compound & case & theory & remark & result \\
\hline
free-standing (111) slab of nonpolar orthorhombic (Pbcn) HfO2 with 5 cation layers & orientation given for a 4.9 × 5.7 × 5.2 Å bulk cell, each surface carrying 1 adsorbed HF per 48 Å² & one-shot HSE06 on r²SCAN+rVV10 orbitals and geometries & this method missed its lab check; sensitive to the arrangement of H; the k-mesh can miss a band edge & ionisation energy (from the bulk band edge, mean of both faces) 8.79 eV \\
a free-standing (001) film of 4 cation layers cut from polar orthorhombic (Pca21) ZrO2 & polar axis c, with 2 H2O taken up on each face and 1 × (H⁺ taken off on the positive face and H⁺ added on the negative face) per 27 Å² cell & one-shot HSE06 on r²SCAN+rVV10 orbitals and geometries & this method missed its lab check; sensitive to the arrangement of H; the k-mesh can miss a band edge & ionisation energy (from the bulk band edge, polarization's positive face) 6.84 eV; ionisation energy (from the bulk band edge, polarization's negative face) 6.45 eV \\